DFT results

* BaLa₂O₄ (Fd3̄m): DFT-r2SCAN ρ 5.51 g/cm^3, formation energy ΔE_cp relative to the most competing phases 22 meV atom⁻¹, cohesive energy 6.45 eV/atom
* NiAuAl (P4/nmm): r2SCAN+rVV10 ρ 11.45 g/cm^3, formation energy ΔE_cp relative to the most competing phases 64 meV atom⁻¹, cohesive energy 4.54 eV/atom, N(E_F) 0.37 per eV per atom
* Ni₂CuAl (P4/mmm): DFT-r2SCAN ρ 7.69 g/cm^3, formation energy ΔE_cp relative to the most competing phases 17 meV atom⁻¹, cohesive energy 4.57 eV/atom, N(E_F) 0.28 per eV per atom
* LiTlZnO3 (C2221): r2SCAN+rVV10 ρ 7.06 g/cm^3, formation energy ΔE_cp relative to the most competing phases 37 meV atom⁻¹, cohesive energy 3.77 eV/atom
* Ni₁₆Pt₁₅AuGe₇Si₂₄B (P1): DFT-r2SCAN ρ 9.89 g/cm^3, N(E_F) 0.29 per eV per atom
* TaNCl (R3̄m): r2SCAN+rVV10 ρ 7.96 g/cm^3, formation energy ΔE_cp relative to the most competing phases 122 meV atom⁻¹, cohesive energy 6.18 eV/atom, N(E_F) 0.28 per eV per atom
* Cd₈BeTe₉ (C222): r2SCAN+rVV10 ρ 6.40 g/cm^3, formation energy ΔE_cp relative to the most competing phases 107 meV atom⁻¹, cohesive energy 2.45 eV/atom
* BaSrAg₄Si₂S₈ (P222): r2SCAN+rVV10 ρ 4.55 g/cm^3, formation energy ΔE_cp relative to the most competing phases 0 meV atom⁻¹, cohesive energy 4.23 eV/atom
* CoScCrO₄ (Imma): DFT-r2SCAN ρ 4.74 g/cm^3, formation energy ΔE_cp relative to the most competing phases 49 meV atom⁻¹, cohesive energy 5.93 eV/atom
* Hf₃N₄H₂ (R3̄m): DFT-r2SCAN ρ 10.33 g/cm^3, formation energy ΔE_cp relative to the most competing phases 73 meV atom⁻¹, cohesive energy 6.16 eV/atom, N(E_F) 0.22 per eV per atom
* Sc2HfO5 (Cmc21): DFT-r2SCAN ρ 5.41 g/cm^3, formation energy ΔE_cp relative to the most competing phases 18 meV atom⁻¹, cohesive energy 7.40 eV/atom
* GdTiSiO5 (P-1): r2SCAN+U ρ 5.50 g/cm^3, formation energy ΔE_cp relative to the most competing phases -19 meV atom⁻¹
* Rb₂LaPd₅As₂ (I4/mmm): DFT-r2SCAN ρ 6.93 g/cm^3, formation energy ΔE_cp relative to the most competing phases 161 meV atom⁻¹, cohesive energy 3.69 eV/atom, N(E_F) 0.46 per eV per atom
* beta-ZrSi: DFT-r2SCAN ρ 5.62 g/cm^3, formation energy ΔE_cp relative to the most competing phases -103 meV atom⁻¹, cohesive energy 6.15 eV/atom, N(E_F) 0.24 per eV per atom [experimental value: ZrSi (phase not stated): density = 5.56 g/cm³ (X-ray)]
* Hf3WC4 (Pm-3m): DFT-r2SCAN ρ 13.49 g/cm^3, formation energy ΔE_cp relative to the most competing phases 112 meV atom⁻¹, cohesive energy 7.94 eV/atom, N(E_F) 0.27 per eV per atom
* CaYFe₂O₆ (P2₁/m): r2SCAN+U ρ 5.06 g/cm^3, formation energy ΔE_cp relative to the most competing phases 6 meV atom⁻¹, N(E_F) 0.16 per eV per atom
* CaBeBCN (P4/mbm): DFT-r2SCAN ρ 2.71 g/cm^3, formation energy ΔE_cp relative to the most competing phases 14 meV atom⁻¹, cohesive energy 5.73 eV/atom
* Ni4GaSi7 (R3m): DFT-r2SCAN ρ 5.28 g/cm^3, formation energy ΔE_cp relative to the most competing phases -1 meV atom⁻¹, cohesive energy 4.87 eV/atom, N(E_F) 0.23 per eV per atom
* AgPbRu₂O₇ (Imma): DFT-r2SCAN ρ 7.90 g/cm^3, formation energy ΔE_cp relative to the most competing phases -19 meV atom⁻¹, cohesive energy 4.48 eV/atom, N(E_F) 0.37 per eV per atom
* GeW₂Si₃O₁₄ (P2): DFT-r2SCAN ρ 4.05 g/cm^3, formation energy ΔE_cp relative to the most competing phases 66 meV atom⁻¹, cohesive energy 6.17 eV/atom
* Sr₂SnO₄ (Pbam): r2SCAN+rVV10 ρ 5.80 g/cm^3, formation energy ΔE_cp relative to the most competing phases 36 meV atom⁻¹, cohesive energy 5.36 eV/atom
* AgCdInSe₃ (Cm): r2SCAN+rVV10 ρ 5.67 g/cm^3, formation energy ΔE_cp relative to the most competing phases 14 meV atom⁻¹, cohesive energy 3.10 eV/atom
* Y₂ZrN₃ (P3̄m1): DFT-r2SCAN ρ 6.33 g/cm^3, formation energy ΔE_cp relative to the most competing phases 6 meV atom⁻¹, cohesive energy 6.69 eV/atom, N(E_F) 0.18 per eV per atom
* FeGa (R3̄m): DFT-r2SCAN ρ 7.85 g/cm^3, formation energy ΔE_cp relative to the most competing phases 12 meV atom⁻¹, cohesive energy 3.86 eV/atom, N(E_F) 0.48 per eV per atom
* YCu₆Ga₆ (Immm): DFT-r2SCAN ρ 7.93 g/cm^3, formation energy ΔE_cp relative to the most competing phases -23 meV atom⁻¹, cohesive energy 3.73 eV/atom, N(E_F) 0.22 per eV per atom
* PdMo₁₃S₂₆ (R3): r2SCAN+rVV10 ρ 4.90 g/cm^3, formation energy ΔE_cp relative to the most competing phases 27 meV atom⁻¹, cohesive energy 5.00 eV/atom
* TiBeP (P63/mmc): DFT-r2SCAN ρ 4.07 g/cm^3, formation energy ΔE_cp relative to the most competing phases 169 meV atom⁻¹, cohesive energy 4.67 eV/atom, N(E_F) 0.47 per eV per atom
* rocksalt WC: DFT-r2SCAN ρ 15.65 g/cm^3, cohesive energy 7.48 eV/atom, N(E_F) 0.498 per eV per atom [experimental value: WC (P-6m2): cohesive energy = 376 kcal/mol; WC (hexagonal, P-6m2): density = 15.72 g/cm³]
* HgZnGa₃As₃Se₂ (C2): r2SCAN+rVV10 ρ 6.03 g/cm^3, cohesive energy 3.07 eV/atom
* Se₈O₁₅ (C2): DFT-r2SCAN ρ 4.01 g/cm^3, formation energy ΔE_cp relative to the most competing phases 42 meV atom⁻¹, cohesive energy 3.38 eV/atom
* K₈Ba₃HgIr₄O₁₆ (C2): r2SCANh ρ 5.52 g/cm^3, formation energy ΔE_cp relative to the most competing phases 65 meV atom⁻¹
* CuAsO3 (R-3): r2SCAN+D4 ρ 5.98 g/cm^3, formation energy ΔE_cp relative to the most competing phases 124 meV atom⁻¹